DFT results

## wurtzite gallium mononitride [P63mc], Sb_Ga defect, charge +2
GGA-PBEsol results
d(Sb–N) for the 3 closest N atoms: 2.00 Å
Sb–N stretching force constant for the 3 nearest N neighbors: 15.0 eV/Å²
interatomic distance r(Sb–N) to the 4th closest N atom: 2.01 Å
k_stretch(Sb–N) for the 4th nearest N: 14.0 eV/Å²